Simulation summary

HSE06 hybrid DFT run on AsGa, vacancy–Se defect pair (V_Ga–Se_As), charge -1, spin 1/2, about Cs symmetry, nucleus: As with 3 Ga at 2.43 to 2.47 Å, with the most spin, mean of 2 alike (remark: probably depends on the cell's size; the isotropic part lacks core polarization; in a test radical the isotropic part was over 25% off the all-electron value) finished: principal ⁷⁵As hyperfine value (smallest in size) = 297 MHz, principal ⁷⁵As hyperfine value (middle in size) = 301 MHz, principal ⁷⁵As hyperfine value (largest in size) = 570 MHz